First-principles data

Formula  Theory  Remark  Result
a-S0.5Se0.36Ge0.14  r2SCAN with HSE06's shift  a learned potential made the glass; this method failed a lab check: Tauc gap, between like materials  calculated band gap energy by the Tauc method 2.03 eV
a-Ga0.29In0.29Sn0.29Zn0.13O1.58  DFT (r2SCAN)  a learned potential made the glass  low-frequency dielectric constant 14.7
a-SiCN (atomic ratio Si:C:N = 40:40:20, 2.852 g/cc)  r2SCAN+rVV10  a learned potential made the glass  tensile modulus 270 GPa; average coordination number 3.61; avg. bond length 1.799 Å; formation energy E_f -0.104 eV/atom; pressure (−Tr(σ)/3) -2.7 GPa
a-Si0.35Ta0.35La0.3O2.02  hybrid DFT (HSE06)  a learned potential made the glass  calculated bandgap with tail states 5.22 eV
Zr0.72B0.28 amorphous alloy  DFT (r2SCAN)  a learned potential made the glass  dens. 6.201 g/cm^3; average coordination number 11.5; avg. bond length 2.940 Å; formation energy E_f -0.183 eV/atom
a-Se0.91P0.09  DFT (r2SCAN)  a learned potential made the glass  low-frequency dielectric constant 9.25
a-Se0.49Ge0.36S0.09As0.06  r2SCAN with HSE06's shift  a learned potential made the glass  index of refraction at 1550 nm 2.726
a-Te0.72Ge0.19S0.09  r2SCAN+rVV10  a learned potential made the glass  dens. 5.162 g/cm^3; tensile modulus 16.7 GPa; average coordination number 2.49; avg. bond length 2.655 Å; formation energy E_f 0.0376 eV/atom
a-Se0.62Sb0.2Ge0.18  DFT (r2SCAN)  a learned potential made the glass  low-frequency dielectric constant 16.1
a-Si0.5B0.44P0.06O1.81  r2SCAN+rVV10  a learned potential made the glass  dens. 2.084 g/cm^3; tensile modulus 40.7 GPa; mean number of nearest neighbours around a cation 3.56; avg. bond length 1.522 Å; formation energy E_f -2.74 eV/atom
a-B-N (40 at.% N, balance B, 2.585 g/cc)  r2SCAN+rVV10  a learned potential made the glass  tensile modulus 348 GPa; average coordination number 3.63; avg. bond length 1.561 Å; formation energy E_f -0.666 eV/atom; pressure (−Tr(σ)/3) 0.65 GPa
a-Ga0.29Ge0.29In0.29Zn0.13O1.58  DFT (r2SCAN)  a learned potential made the glass  low-frequency dielectric constant 10.8
a-Te0.59Ge0.22Si0.19  hybrid DFT (HSE06)  a learned potential made the glass  calculated electronic gap not counting tail states 1.45 eV
a-Se0.72S0.13As0.09Ge0.06  r2SCAN+rVV10  a learned potential made the glass  dens. 3.987 g/cm^3; tensile modulus 12.5 GPa; average coordination number 2.21; avg. bond length 2.347 Å; formation energy E_f 0.00914 eV/atom